Calculated properties

DFT (r2SCAN) run on Na2Cr2NpS6 in C2/m finished: formation energy per atom = -1.42 eV atom⁻¹
DFT (r2SCAN) run on CrNiRuAl in F-43m finished: lightness in the CIE L*a*b* color space = 77, redness (a*) = 1, b* value = -2, C* (CIELAB color) = 2
DFT (r2SCAN) run on LaPt₆Ge₃Si in P-6m2 finished: unscreened intraband plasma energy = 2.81 eV, smallest principal value of unscreened ħω_p = 2.47 eV, lowest plasmon frequency = 16.75 eV, solar absorptance of an opaque sample = 47 %, visible light transmittance of a 10 nm film = 28 %, hyperbolic spectral bandwidth Δ(ħω) = 0.00 eV
DFT (r2SCAN) run on Ca3Zn6Ge5 in Pmmn finished: Drude plasma frequency = 3.90 eV, square root of the mean-square Fermi velocity = 6.75 ×10⁵ m/s, bulk resistivity × electron mean free path = 23.6 ×10⁻¹⁶ Ω m², minimum plasma frequency = 1.86 eV, max. plasma freq. = 4.92 eV, ρλ product along the best axis = 15.1 ×10⁻¹⁶ Ω m²